DFT results

Q: What does DFT-PBEsol give for CuGaO8W2 (C2/c, monoclinic) (biaxially strained by -2% in the (100) plane)?
A: The volume is 10.5 Å³ per atom.

Q: What does MEAM (force field) give for CoFe2MnNi8 (Pmm2, orthorhombic) (uniaxially strained by +1.2% along [010])?
A: The volume is 11.3 Å³ per atom.